crystal; space group; system; functional; result
ScGeSbS₄; Cmme; -; PET-OMat-S (machine-learned potential); lowest optical phonon at the zone centre (negative if imaginary) -183.6 cm⁻¹
In₂O₂Te; I4/mmm; -; SevenNet-l3i5 (machine-learned potential); lowest optical phonon at the zone centre (negative if imaginary) -58.69 cm⁻¹
L10 PtZn; -; under biaxial strain of -2.4% in the (001) plane; MACE-MPA-0 (machine-learned potential); lowest optical phonon at the zone centre (negative if imaginary) 135.0 cm⁻¹
wurtzite boron nitride; -; -3% equibiaxial strain in (101̄0), other strain components zero; DFT-PBEsol; lowest optical phonon at the zone centre (negative if imaginary) 468.7 cm⁻¹
Al₄TeSeS₂; P3m1; -; PBE+D3(BJ); lowest optical phonon at the zone centre (negative if imaginary) 24.02 cm⁻¹
fluorite-type CoSi2; Fm-3m; +1.6% biaxial strain in the (001) plane, other dimensions held; DFT-PBEsol; lowest optical phonon at the zone centre (negative if imaginary) 313.9 cm⁻¹
AgAlSSe; R3m; under biaxial strain of -1.5% in the (0001) plane; DFT-PBEsol; lowest optical phonon at the zone centre (negative if imaginary) 39.54 cm⁻¹
diindium monoxide; Pn3̄m; -; DFT (LDA); lowest optical phonon at the zone centre (negative if imaginary) -96.30 cm⁻¹
AgScPBr; R3m; on the lattice of KScPBr; DFT-PBE; "lowest optical phonon at the zone centre (negative if imaginary) 72.74 cm⁻¹; mean electronic relative permittivity 7.577; long-wavelength refractive index (mean over directions) 2.753"
SnGeSe2; -; sheet, +2% uniaxial strain along a shortest lattice vector; DFT-PBE; lowest optical phonon at the zone centre (negative if imaginary) 57.71 cm⁻¹
ZrCoBi; F4̄3m; +1.5% uniaxial strain parallel to [110]; DFT (LDA); lowest optical phonon at the zone centre (negative if imaginary) 180.4 cm⁻¹
SnNbS₂Se₂; P3m1; -; optB88-vdW; lowest optical phonon at the zone centre (negative if imaginary) 22.61 cm⁻¹